Measurements on HgI2 (P42/nmc) find a refractive index of 2.5 (at 589 nm) and a size of the birefringence of 0.293 (tetragonal, at 589 nm). With hybrid DFT (HSE06), we obtain for alpha-HgI2 (P42/nmc) an electronic permittivity of 5.14, a refractive index of 2.27, a birefringence of 0.095, a reflectance below the gap of 0.150 and an electronic polarisability of 16.7 Å³ per formula unit.
In the lab, MgTiO3 (geikielite (hexagonal), R-3) shows a refractive index of 2.19 (mean index). With hybrid DFT (HSE06), we obtain for LiNbO3-type magnesium metatitanate (No. 161) an electronic permittivity of 4.35, a refractive index of 2.09, a birefringence of 0.107, a reflectance below the gap of 0.124 and an electronic polarisability of 6.42 Å³ per formula unit.
Calculations on Ca2Mg2GeSi (P4mm) with DFT (r2SCAN) yield an electronic permittivity of 15.5, an ionic permittivity of 12.2, a refractive index of 3.93, a birefringence of 0.420, a reflectance below the gap of 0.354 and an electronic polarisability of 27.8 Å³ per formula unit.
Calculations on barium bismuth gallium oxide (BaBi2Ga2O7) (No. 5) with DFT (r2SCAN) yield an electronic permittivity of 3.70, an ionic permittivity of 6.46, a refractive index of 1.92, a birefringence of 0.169, a reflectance below the gap of 0.100 and an electronic polarisability of 24.2 Å³ per formula unit.
Calculations on SrZnSbF (P4/nmm) with hybrid DFT (HSE06) yield an electronic permittivity of 7.83, a refractive index of 2.80, a birefringence of 0.791, a reflectance below the gap of 0.224 and an electronic polarisability of 14.5 Å³ per formula unit.
With r2SCAN+U and HSE06, we obtain for zinc vanadium oxide (Zn2VO4) (No. 12) an electronic permittivity of 5.05, a refractive index of 2.25, a birefringence of 0.250, a reflectance below the gap of 0.148, an electronic polarisability of 10.0 Å³ per formula unit and a highest polar longitudinal frequency of 808 cm-1.
Calculations on BiCr3(BO3)4 (No. 155) with hybrid DFT (HSE06) yield an electronic permittivity of 4.09, a refractive index of 2.02, a birefringence of 0.094, a reflectance below the gap of 0.114 and an electronic polarisability of 23.9 Å³ per formula unit.
Calculations on silver copper fluoride (Ag2CuF6) (No. 14) with PBEsol+U yield an electronic permittivity of 3.96, an ionic permittivity of 3.05, a refractive index of 1.99, a birefringence of 0.362, a reflectance below the gap of 0.110 and an electronic polarisability of 14.6 Å³ per formula unit.
Calculations on Sr2RuNbO6 (I4/m) with hybrid DFT (HSE06) yield an electronic permittivity of 5.62, a refractive index of 2.37, a birefringence of 0.010, a reflectance below the gap of 0.165 and an electronic polarisability of 18.2 Å³ per formula unit.
Calculations on sodium palladium fluoride (Na2PdF4) (No. 14) with DFT (r2SCAN) yield an electronic permittivity of 2.35, an ionic permittivity of 2.97, a refractive index of 1.53, a birefringence of 0.089, a reflectance below the gap of 0.044 and an electronic polarisability of 6.96 Å³ per formula unit.
With DFT (r2SCAN), we obtain for hafnium tin oxide (HfSnO4) (No. 65) an electronic permittivity of 4.18, an ionic permittivity of 12.2, a refractive index of 2.04, a birefringence of 0.131, a reflectance below the gap of 0.118 and an electronic polarisability of 9.10 Å³ per formula unit.
Calculations on BaSr7Ti8O24 (Pm-3m) with DFT (r2SCAN) (remark: has imaginary modes) yield an electronic permittivity of 5.69, a refractive index of 2.39, a birefringence of 0.000, a reflectance below the gap of 0.168, an electronic polarisability of 70.1 Å³ per formula unit and a highest polar longitudinal frequency of 769 cm-1.
With r2SCAN and r2SCAN+rVV10, we obtain for C4H7N8NaO3 (P-1) an electronic permittivity of 2.67, an ionic permittivity of 1.74, a refractive index of 1.63, a birefringence of 0.324, a reflectance below the gap of 0.058 and an electronic polarisability of 18.4 Å³ per formula unit.
With hybrid DFT (HSE06), we obtain for Cu2Co(AsO4)2 (No. 2) an electronic permittivity of 3.57, a refractive index of 1.89, a birefringence of 0.144, a reflectance below the gap of 0.095 and an electronic polarisability of 17.0 Å³ per formula unit.
With hybrid DFT (HSE06), we obtain for Ba3Sc(CO3)F7 (No. 63) an electronic permittivity of 2.43, a refractive index of 1.56, a birefringence of 0.075, a reflectance below the gap of 0.048 and an electronic polarisability of 17.8 Å³ per formula unit.
Calculations on yttrium cobalt boride (YCoB2) (No. 62) with hybrid DFT (HSE06) yield an electronic permittivity of 25.6, a refractive index of 5.06, a birefringence of 0.536, a reflectance below the gap of 0.449 and an electronic polarisability of 9.77 Å³ per formula unit.
With hybrid DFT (HSE06), we obtain for gallium niobium fluoride (GaNbF6) (No. 148) an electronic permittivity of 2.43, a refractive index of 1.56, a birefringence of 0.054, a reflectance below the gap of 0.048 and an electronic polarisability of 10.9 Å³ per formula unit.
With DFT (r2SCAN), we obtain for SrCaZnF6 (P-31c) an electronic permittivity of 2.10, an ionic permittivity of 6.28, a refractive index of 1.45, a birefringence of 0.027, a reflectance below the gap of 0.033 and an electronic polarisability of 8.89 Å³ per formula unit.
Calculations on NaZn4As3 (R-3m) with DFT (r2SCAN) yield an electronic permittivity of 12.0, an ionic permittivity of 22.0, a refractive index of 3.46, a birefringence of 0.653, a reflectance below the gap of 0.305 and an electronic polarisability of 30.3 Å³ per formula unit.
Calculations on barium tin sulfide (Ba3Sn2S7) (No. 14) with hybrid DFT (HSE06) yield an electronic permittivity of 4.72, a refractive index of 2.17, a birefringence of 0.034, a reflectance below the gap of 0.137 and an electronic polarisability of 45.6 Å³ per formula unit.
With DFT (r2SCAN), we obtain for ErO(OH) (erbium oxyhydroxide) (No. 11) an electronic permittivity of 3.49, a refractive index of 1.87, a birefringence of 0.066, a reflectance below the gap of 0.092, an electronic polarisability of 4.58 Å³ per formula unit and a highest polar longitudinal frequency of 3816 cm-1.
Calculations on stillwellite-type lead borophosphate with DFT (r2SCAN) (remark: has imaginary modes) yield an electronic permittivity of 3.44, a refractive index of 1.85, a birefringence of 0.037, a reflectance below the gap of 0.089, an electronic polarisability of 10.2 Å³ per formula unit and a highest polar longitudinal frequency of 1225 cm-1.
Calculations on tungsten molybdenum selenide (WMoSe4) (No. 164) with hybrid DFT (HSE06) yield an electronic permittivity of 11.9, a refractive index of 3.45, a birefringence of 1.340, a reflectance below the gap of 0.304 and an electronic polarisability of 23.2 Å³ per formula unit.
With DFT (r2SCAN), we obtain for AlVO4 (aluminium vanadate) (No. 20) (remark: has imaginary modes) an electronic permittivity of 2.45, a refractive index of 1.57, a birefringence of 0.000, a reflectance below the gap of 0.049, an electronic polarisability of 9.70 Å³ per formula unit and a highest polar longitudinal frequency of 1084 cm-1.